Simulation summary

Formula & Space group & System & Functional & Remark & Result \\
\hline
Li2AuSb & F-43m & r2SCAN structure & HSE06 + Boltzmann transport with a constant mean free path & the same calculation in r2SCAN missed its lab check; its Fermi surface is small, so slight doping could change this greatly; the lattice has imaginary phonons at 295 K in one or more functionals & ordinary Hall coefficient for ω_cτ ≪ 1 at 295 K (R_H < 0 for electrons) -123 ×10⁻¹⁰ m³/C \\
amorphous In-Ga-Zn oxide (In:Ga:Zn = 4:2:3) & - & H atom (neighbours In at 1.80 Å (which has 5 O), In at 2.25 Å (5 O); nearest O at 2.46 and 2.77 Å) at an O vacancy holding two H (charge +2; as one H on metal and a hydroxyl; the missing O was bonded to 3 In; nearest metals In at 2.1 Å, In at 2.5 Å, Zn at 2.8 Å, In at 2.9 Å and Zn at 3.4 Å) & LAK on r2SCAN geometries & such values missed their lab check, which had only other elements; a learned potential made the glass & C_Q (e²qQ/h) of ²H 0.057 MHz; EFG asymmetry parameter η 0.12 \\
AlN(0001) with θ(NH2) = 0.75 and θ(NH3) = 0.25 per top-layer Al atom & - & reaction N-H* + HfCp2Me2 → N-Hf(C5H5)2Me* + CH4 (HfCp2Me2 = bis(cyclopentadienyl)dimethylhafnium), 1.00 nm² cell, gas at 10 Pa & transition-state theory on optB88-vdW//r2SCAN+rVV10 & r2SCAN+rVV10 missed its lab check on sticking probabilities; a higher saddle may lie on the way; an approximate top, which may be no true saddle; the polar slab has an unscreened field; the saddle may be that of another motion; with estimated vibrations & activation energy of the reaction from the adsorbed state, from the local Arrhenius slope at 250 °C 2.23 eV; log10 of the rate constant from the adsorbed state in s⁻¹ at 250 °C -9.6; log10(k_−1/s⁻¹) for the reverse step at 250 °C -7.0; log10 of the reactive uptake coefficient at 250 °C -19.9 \\
SiO2 on Si0.75Ge0.25(110) strained to Si & - & interstitial H (charge -1; at the interface; nearest its centre are H at 0.0 Å, Si at 1.5 Å and O at 2.7 Å) in a stack & PBEsol on HSE06 geometries & atoms' shifts narrowly missed their lab check; one small model of the interface & initial-state Si 2p core-electron binding energy shift (ΔCEBE) induced by the defect on one atom lying 3.1 Å from its centre, the higher in value of 2 classes at that radius 0.21 eV; initial-state Si 2p binding energy shift due to the defect, for a single atom 3.2 Å from the defect centre -0.41 eV; initial-state O 1s binding energy shift due to the defect, for a single atom 3.3 Å from the defect centre -0.16 eV; defect-induced initial-state Si 2p binding-energy shift for one atom 3.4 Å from the defect center (lower-valued of 2 site types at that distance) -0.34 eV; initial-state Si 2p core-electron binding energy shift (ΔCEBE) induced by the defect on one atom lying 3.4 Å from its centre, the higher in value of 2 classes at that radius -0.26 eV; initial-state O 1s binding energy shift due to the defect, for a single atom 3.4 Å from the defect centre -0.26 eV \\
amorphous SiCN:H with a hydrogen content of 39 at.% (simulation cell Si36N22C28H54) & - & one H2 molecule, at one cell's bottleneck, centred 2.03 Å from the nearest atom of the undisturbed glass, closest contact H to H 2.22 Å & rev-vdW-DF2 on r2SCAN+rVV10 geometries & not checked against measurements; the glass is a bond-switching model & permeation activation energy E_P (maximum along the most favorable pathway through the glass, measured from the free gas) 0.05 eV; overall diffusion barrier along the optimal minimum-energy path (MEP) through the glass, referenced to the lowest-energy site 0.19 eV \\
thermal atomic layer deposition of TiSi2 from TiF4 and then SiH3N(CH3)2 on the silicon-terminated C54-TiSi2(111) surface & - & doses: 10 Pa for 2 s then 100 Pa for 10 s, with 5 s purges & a mean-field microkinetic model on rev-vdW-DF2 (worse than guessing on published processes) & this model missed its lab check; some by-products' volatility is assumed; saturation is unsure, as dense layers rebuild the surface; no growth of TiSi2, with solid C favoured; that may be false, as this functional puts deposition too far uphill & net growth per cycle of silicon at a deposition temperature of 400 °C 0.12 atoms/nm²; net growth per cycle of titanium at a deposition temperature of 400 °C 0.059 atoms/nm² \\
polar orthorhombic HfO2 (space group Pca2_1) with 6.25% of the cations replaced by Lu and 6.25% by Ta & - & stress-free, one quasi-random Hf28Lu2Ta2O64 cell, uniform polarization reversal through the tetragonal structure & DFT-LDA & the same calculation in r2SCAN+rVV10 missed its lab check; real films switch at far lower fields & intrinsic coercive field for forward switching, from the steepest slope of the energy path 17.4 MV/cm; intrinsic switching field from the maximum slope of the energy path, backward 19.1 MV/cm \\
gaseous CoCp(PH3) & - & name: (cyclopentadienyl)(phosphine)cobalt & r2SCAN-D4//ωB97X-D3(BJ) & not checked against measurements & first vertical ionization energy 6.61 eV; IE_ad 6.50 eV; EA_ad 0.36 eV; vertical detachment energy of the anion 0.65 eV \\
adsorbate-free, TiO2-terminated (001) slab of tetragonal SrTiO3 & - & etch step *Ti + *OH + HCl(g) → *Ti-Cl + H2O(g) (HCl turning OH into H2O, with its Cl going to Ti; once the site has reacted with 1 HCl), 1.21 nm² cell & HSE06-D3(BJ)//r2SCAN+rVV10 & not checked against measurements; a barrierless path may exist; the barrier may be largely the molecule's release from another site & activation energy E_a, referenced to the adsorbed state 0.41 eV; TS energy relative to separated reactants -0.53 eV; transition-state energy relative to the adsorbed products 0.56 eV \\
clean Co(0001) & - & bis(cyclopentadienyl)cobalt adsorbed, 0.84 nm² cell & transition-state theory on rev-vdW-DF2//r2SCAN+rVV10 & this method missed its lab check on desorption; crowded by its periodic images; the adsorbed molecule has a nearly broken bond & Arrhenius activation energy for molecular desorption (250 °C) 1.45 eV; lg(k_des/s⁻¹), molecular desorption, T = 150 °C 0.9; lg(k_des/s⁻¹), molecular desorption, T = 250 °C 4.2; lg(k_des/s⁻¹), molecular desorption, T = 350 °C 6.4; lg(k_des/s⁻¹), molecular desorption, T = 450 °C 8.0 \\
amorphous Si3N4 with 4.3 NH2 and 4.3 NH per nm² & - & reaction tBuCOOH → O2CtBu* + H* (by O-H scission, opening one of the surface's Si-N bonds; tBuCOOH = pivalic acid), 1.16 nm² cell & optB88-vdW//r2SCAN+rVV10 & r2SCAN+rVV10 missed its lab check on barriers; its edge-sharing tetrahedra may be unusually reactive; one patch of a glass that a learned potential made; the slab has a lower form & activation energy E_a referenced to the adsorbed state 0.45 eV; TS energy relative to separated reactants -0.69 eV \\
(111) surface of copper carrying 1.1 Cl per nm² on the terrace & - & etch step *Cu + *Cl → CuCl(g) (the Cu is an adatom, and takes Cl from the terrace), 0.88 nm² cell & rev-vdW-DF2//r2SCAN+rVV10 & not checked against measurements; a higher saddle may lie on the way & activation barrier 0.11 eV; transition-state energy relative to the adsorbed products 0.19 eV; overall energy barrier, desorption included (largest energy rise from any state to any later state) 2.41 eV \\
bare amorphous HfO2 & - & reaction [C2H6N]* + MoO2Cl2 → Cl* + [C2H6N]MoO2Cl at a full inhibitor layer of (dimethylamino)trimethylsilane (bound by SiMe3(NMe2) → SiC3H9* + C2H6N*; 0.8 per nm²), 1.19 nm² cell & HSE06-D3(BJ)//r2SCAN+rVV10 & not checked against measurements; from a constrained structure, not a true saddle; one patch of a glass that a learned potential made & TS energy relative to separated reactants -0.47 eV; activation energy E_a referenced to the adsorbed state 1.31 eV \\
InMe3 adsorbed on Ge(100)-(2×1), with one Cl on each dimer atom & - & coverage 0.78 per nm², reacted: split into InC2H6Cl (with Cl from the surface, unbound) and CH3 (on Ge), 1 In-C bond opened & rev-vdW-DF2//r2SCAN+rVV10 & not checked against measurements; other products may be lower & reactive adsorption energy from the gas (negative if exothermic) -1.68 eV \\
rutile TiO2 & - & interstitial Zn atom & HSE & a lower state may be missing; the host's gap is unsure; this method missed its lab check & (2+/1+) level relative to the valence band maximum 3.25 eV; (2+/1+) level's depth below the conduction band minimum 0.15 eV \\
sinoite (Si2N2O) & - & substitutional Ge impurity at the Si site, charge -1, spin 1/2, about C1 symmetry, nucleus: N with 2 Si at 1.66 to 1.67 Å and 1 Ge at 1.95 Å, 1.95 Å from the atom with the most spin & r2SCAN on HSE06 geometries & this charge is never the stable one; in a test radical the isotropic part was over 25% off the all-electron value & isotropic hyperfine parameter A_iso of ¹⁴N 79.0 MHz; ¹⁴N anisotropic hyperfine constant b (A∥ = a + 2b) 8.28 MHz \\
amorphous indium zinc oxide with an atomic In:Zn ratio of 1:3 & - & Zn atom (bonded to 4 O; 3.98 Å from the defect) at an O vacancy holding two H (charge +2; as one H on metal and a hydroxyl; the missing O was bonded to 1 In and 3 Zn; nearest metals Zn at 1.9 Å, Zn at 1.9 Å, In at 2.4 Å, Zn at 2.5 Å and Zn at 3.0 Å) & r²SCAN & not checked against measurements; a learned potential made the glass; without the cell's charged background, about 0.2 eV higher per unit of positive charge; with the core hole its sign may differ & ΔE_B(Zn 1s, initial state) with respect to the pristine-film Zn average -0.06 eV; Zn 1s BE shift (initial state only, same atom, defective minus pristine) 0.01 eV \\
gaseous Ti(C5Me5)(OMe)3⁺ & - & doublet, cation of: trimethoxo(pentamethylcyclopentadienyl)titanium & ωB97X-D3(BJ) & - & zero-point energy 9.478 eV \\
amorphous In-Ga-Zn oxide (In:Ga:Zn = 2:1:1) & - & O atom (neighbours Ga at 2.06 Å (which has 5 O), Zn at 2.09 Å (5 O), In at 2.11 Å (6 O), In at 2.23 Å (6 O)), defect-free, quenched sample 2, rearranged to a lower form, 1 eV broadening, energy scale calibrated to ZnO's measured peak & r2SCAN with half a core hole & not checked against measurements; a learned potential made the glass & O K-edge σ_abs at peak 1 of 3 0.97 Mb; O K-edge absorption cross section at the 2nd of 3 peaks 1.11 Mb; oxygen K-edge X-ray absorption cross section at peak 3 of 3 0.75 Mb \\
Si(001)-(2×1) surface terminated with hydrogen except at the reaction site & - & band of the rock of GeH3 bonded to Ge (4 modes per cell) at the reacting site after the step Ge2H6(g) → GeH3* + GeH3* (at neighbouring atoms of two dimers in one row (bare Ge and bare Ge)), 2.4 nm² cell & GGA-PBEsol & not checked against measurements; the product may have lower forms; rough, from few k-points & in-plane infrared intensity I_x + I_y per cell 11 km/mol \\
acetylacetone (enol) adsorbed on bare monoclinic ZrO2(-111) & - & coverage 0.75 per nm², intact & ωB97M-V//r2SCAN+rVV10 & at best metastable, as a reacted form is lower in r2SCAN+rVV10 & E_ad (negative values indicate attraction to the surface) -2.01 eV \\
gas-phase reaction SiF3(NMe2) → SiF2(NMe2) + F & - & - & a collision-limit estimate on PBE0-D3(BJ) & not checked against measurements & log10 of an upper bound on the high-pressure rate constant in s⁻¹ at 200 °C -54.2; log10 of an upper bound on the high-pressure rate constant in s⁻¹ at 300 °C -41.6; log10 of an upper bound on the high-pressure rate constant in s⁻¹ at 400 °C -32.8 \\
gas-phase dissociation SnCl3(OiPr) → SnCl3 + OiPr & - & - & ωB97M-V//ωB97X-D3(BJ) & not checked against measurements & BDE at 0 K 3.15 eV \\
aqueous oxidation of the Si-Si bond of SiH2-SiH2 in the ring SiH2(SiH2)4 (a cluster model of amorphous silicon) by HO2⁻ & - & 3 further explicit waters, etchant at 1 mol/L, multistep oxidation & LC-ωPBE-D3(BJ)/SMD//B3LYP-D4 & this method missed its lab check & ΔG‡ at 25 °C (maximum rise in G from the reactants or any prior minimum) 79.9 kJ/mol; lg(k/s⁻¹) per bond from Eyring theory at 25 °C and c(etchant) = 1 mol/L -1.2 \\
monoclinic (P21/c) Hf0.5Zr0.5O2 with Ce on 12.5% of the cation sites & - & clamped to the polar phase's (001) plane at 0% biaxial strain, in its own lowest orientation, one quasi-random Hf14Zr14Ce4O64 cell & r²SCAN & not checked against measurements & computed bandgap (counting any defect levels) 2.43 eV \\
gas-phase reaction AlH2(OiPr) → AlH + iPrOH & - & - & transition-state theory on r2SCAN-D4//PBE0-D3(BJ) & not checked against measurements & log10 of the first-order rate coefficient at the high-pressure limit, in s⁻¹, at 200 °C -17.5; log10 of the first-order rate coefficient at the high-pressure limit, in s⁻¹, at 300 °C -12.0; log10 of the first-order rate coefficient at the high-pressure limit, in s⁻¹, at 400 °C -8.2 \\
the gas-phase dissociative ionization e⁻ + Ge2H6 → GeH2(GeH3)⁺ + H + 2 e⁻ & - & - & r2SCAN-D4//ωB97X-D3(BJ) & not checked against measurements & thermochemical threshold at 0 K 10.97 eV \\
interstitial H in amorphous In-Ga-Zn-O with an In:Ga:Zn atomic ratio of 1:1:2 & - & 162-atom sample no. 8, Fermi level at the conduction band minimum, against ½H2 & r²SCAN & a learned potential made the glass; the activation energy is too high, to judge by measurements & E_form,min + E_mig (long-range), charge +1 0.02 eV \\
CaF2 & Fm-3m & Cl on F's site, in the growth that favours it most, with chemical potentials relative to the elements of -4.18 eV for Cl and -6.36 eV for F & r2SCAN with HSE06 band edges & not checked against measurements & E_f(q = +2, E_F = E_VBM) -1.75 eV; E_f(q = +1, E_F = E_VBM) -0.22 eV; E_f(q = 0, E_F = E_VBM) 1.45 eV; defect formation enthalpy with the Fermi energy at midgap 1.45 eV \\
amorphous form of Ga2O3 & - & O atom (bonded to 3 Ga at 1.91 to 2.04 Å), defect-free, quenched sample 4 & LAK on r2SCAN geometries & such values missed their lab check; a learned potential made the glass & ¹⁷O C_Q 4.16 MHz \\
the gas-phase silylation MoCl4 + Si2H6 → Mo(SiH3)Cl3 + SiH3Cl & - & - & ωB97X-D3(BJ) & - & Mo-Si distance (new bond, first product) 2.46 Å; Mo-Si Mayer BO (bond formed, product 1) 1.04; Hirshfeld partial charge on the Mo atom of the first product 0.49 e; length of the newly formed Si–Cl bond in the second product 2.05 Å; Mayer's bond order for the new silicon-chlorine bond in the second-listed product 1.13; Hirshfeld charge of the silicon atom in the second product 0.34 e \\
bond scission in a free GaF(OH)2 molecule to form GaF(OH) and OH & - & - & r2SCAN-D4//ωB97X-D3(BJ) & not checked against measurements & BDE at 0 K 4.11 eV \\